Simulation summary

According to r2SCAN on HSE06 geometries, Fe$_{\mathrm{Si}}$ in α-quartz SiO$_2$ (charge -1, spin 5/2, about C2 symmetry) has a combined contribution of all iron atoms to the net spin magnetisation of 4.15 electrons, a combined contribution of all oxygen atoms to the net spin magnetisation of 0.78 electrons and a combined contribution of all silicon atoms to the net spin magnetisation of 0.07 electrons. At the DD-PBE0 on HSE06 geometries level, Fe$_{\mathrm{Si}}$ in beta-Si$_3$N$_4$ (charge -2, spin 2, about Cs symmetry) shows a combined contribution of all iron atoms to the net spin magnetisation of 3.58 electrons, a combined contribution of all nitrogen atoms to the net spin magnetisation of 0.33 electrons and a combined contribution of all silicon atoms to the net spin magnetisation of 0.09 electrons. According to DFT-HSE06, Fe on Ga's site in β-Ga2O3 (C2/m) (charge +1, spin 2, on the Ga site with 6 O at a mean 2.00 Å, about C1 symmetry) (remark: the ground state is unsure) has a combined contribution of all iron atoms to the net spin magnetisation of 3.64 electrons, a combined contribution of all gallium atoms to the net spin magnetisation of 0.04 electrons and a combined contribution of all oxygen atoms to the net spin magnetisation of 0.32 electrons. At the r2SCAN on HSE06 geometries level, the (Sn$_{\mathrm{Si}}$ + Fe$_{\mathrm{i}}$) complex in Si-I (charge +1, spin 3/2, about C2v symmetry) shows a combined contribution of all iron atoms to the net spin magnetisation of 2.57 electrons, a combined contribution of all silicon atoms to the net spin magnetisation of 0.37 electrons and a combined contribution of all tin atoms to the net spin magnetisation of 0.06 electrons. At the r2SCAN on HSE06 geometries level, Fe on Ga's site next to a vacancy of Ga in wurtzite GaN (P63mc) (charge -2, spin 3, about C1 symmetry) shows a combined contribution of all iron atoms to the net spin magnetisation of 3.94 electrons, a combined contribution of all gallium atoms to the net spin magnetisation of 0.12 electrons and a combined contribution of all nitrogen atoms to the net spin magnetisation of 1.95 electrons. At the DFT-HSE06 level, interstitial Fe in monoclinic HfO2 (P21/c) (charge +2, spin 2, about Ci symmetry) shows a combined contribution of all iron atoms to the net spin magnetisation of 3.62 electrons, a combined contribution of all hafnium atoms to the net spin magnetisation of -0.03 electrons and a combined contribution of all oxygen atoms to the net spin magnetisation of 0.42 electrons. At the r2SCAN on HSE06 geometries level, Fe$_{\mathrm{Si}}$ in Si$_2$N$_2$O (Cmc2$_1$) (charge -1, spin 5/2, about C1 symmetry) shows a combined contribution of all iron atoms to the net spin magnetisation of 4.03 electrons, a combined contribution of all nitrogen atoms to the net spin magnetisation of 0.63 electrons, a combined contribution of all oxygen atoms to the net spin magnetisation of 0.22 electrons and a combined contribution of all silicon atoms to the net spin magnetisation of 0.12 electrons.